1. interstitial H in amorphous In-Ga-Zn oxide (In:Ga:Zn = 1:3:2), mean over sites, Fermi level at the conduction band minimum, against ½H2: r2SCAN meta-GGA (remark: a learned potential made the glass; not checked against measurements) formation energy (charge +1) -0.55 eV, formation energy (charge -1, counting only the hydride at -1) 1.04 eV
2. amorphous oxide with a metal composition of In:Ga:Zn = 10:1:1, In atom (with a share of the trapped electrons; neighbours O at 2.07, 2.11 and 2.13 Å; nearest metal In at 3.17 Å; 3.86 Å from the defect) at an O vacancy holding one H (charge -1; as H on metal; the missing O was bonded to 3 In; nearest metals In at 2.1 Å, In at 2.1 Å, In at 3.1 Å, In at 3.6 Å and Ga at 3.7 Å): r2SCAN meta-GGA (remark: not checked against measurements; a learned potential made the glass; it may ionize in a larger cell; metals trap two of the electrons, and in HSE06 such forms are almost never as stable as charge +1; includes a lasting rearrangement of the glass; without the cell's charged background, about 0.2 eV higher per unit of positive charge; with the core hole its sign may differ) initial-state In 1s binding-energy shift (relative to its element's mean in the defect-free film) 0.39 eV, initial-state In 1s binding-energy shift (relative to the same atom without the defect) 0.28 eV
3. the reaction Al(N(CH3)2)(Me-amd)* → Al(Me-amd)* + N(CH3)2* on Al-terminated θ-CuAl2(001), Me-amd: N,N'-dimethylacetamidinate: harmonic transition-state theory on r2SCAN+rVV10//rev-vdW-DF2 (remark: the same calculation in rev-vdW-DF2 missed its lab check on barriers) log10 of the forward rate constant in s⁻¹ (200 °C) 3.7, log10 of the forward rate constant in s⁻¹ (300 °C) 5.4, log10 of the forward rate constant in s⁻¹ (400 °C) 6.6, log10 of the backward rate constant in s⁻¹ (300 °C, per site at unit coverages) 6.1
4. Ga-doped Ge (Fd-3m, 8.1×10²⁰ cm⁻³, 1.85 at.% substitutional Ga), neutral dopants in a periodic supercell, undoped r2SCAN lattice parameters, without SOC, CBM taken at L: LAK on r2SCAN geometries (remark: the same calculation in HSE06 missed its lab check) rise of the absorption edge 0.607 eV, optical effective mass of the holes 0.303 m_e, unscreened plasma energy 1.92 eV